DFT results

- CoNbO3 in R-3: WC (remark: not the ground state) magnetization M 0.4 μB/atom
- Co2BC3 in Fmmm: SCAN+rVV10 (remark: doubtful) magnetization M 0.4 μB/atom
- CoAg$_{2}$ in I4/mmm: LDA (VWN) magnetization M 0.5 μB/atom
- MnFe$_{14}$Co in Cmmm, uniaxial [100] strain of -0.5%: DFT-PBEsol magnetization M 2.1 μB/atom
- VTe$_{2}$ in P6$_{3}$mc: rev-vdW-DF2+SOC magnetization M 0.3 μB/atom
- UNI in P4/nmm: r²SCAN+D3(BJ) magnetization M 0.7 μB/atom
- EuAu in Cmcm: DFT-PBEsol magnetization M 3.6 μB/atom
- Cr$_{3}$Au$_{5}$ in Cmmm, at 4 gigapascals: DFT-PBEsol (remark: not the ground state) magnetization M 1.5 μB/atom
- U$_{2}$Ni$_{2}$In in P4/mbm, (001) biaxial strain, ε = +2.4%: DFT-PBEsol magnetization M 0.5 μB/atom
- CmCl3 in P63/m, +2.4% shear strain between [11-20] and [1-100]: LDA+U+SOC magnetization M 1.6 μB/atom
- VPt4Se8Te2 in P3m1: DFT (LDA) magnetization M 0.1 μB/atom
- β-Fe$_{2}$O$_{3}$: DFT (LDA) magnetization M 1.0 μB/atom; vs experiment: Fe2O3 (maghemite (γ)): saturation moment per atom 0.486 μB (0 K)
- VSe5 in Cmcm, spins ferromagnetic: HSE06+D3(BJ) magnetization M 0.2 μB/atom
- PdCo$_{2}$Pt$_{5}$Ni$_{2}$ in P2/m: DFT (LDA) magnetization M 0.7 μB/atom
- InFeIr$_{2}$ in P4/mmm, P4/mmm-ordered, unlike-pair fraction 67%: r²SCAN-L magnetization M 1.0 μB/atom
- MnRuSe$_{2}$ in P$\bar{4}$m2: MS0 (remark: doubtful) magnetization M 0.6 μB/atom
- CaMnPH in P63mc, on the lattice of CaZnPH: DFT-r2SCAN magnetization M 1.2 μB/atom
- CsCl-type TiCo: DFT-r2SCAN magnetization M 0.4 μB/atom
- Lu$_{2}$NiO$_{4}$ in Fmmm: DFT-HSE06 magnetization M 0.0 μB/atom
- NbMn$_{2}$Te$_{6}$ in C2/m, (010) in-plane biaxial strain of +1.6%, no out-of-plane cell relaxation: r²SCAN+rVV10 magnetization M 0.6 μB/atom
- Mo$_{6}$CoMn$_{2}$Ni$_{3}$ in P4mm: MGGAC magnetization M 0.5 μB/atom
- CoNiCu in P3m1, at 12 gigapascals: optB88-vdW magnetization M 0.7 μB/atom
- MnRu$_{3}$Al$_{2}$ in P4/mmm: N12 (remark: not the ground state) magnetization M 0.4 μB/atom
- RhCo$_{5}$Ni$_{4}$ in P3m1, (0001) biaxial strain, ε = -1.5%: DFT-PBEsol magnetization M 1.1 μB/atom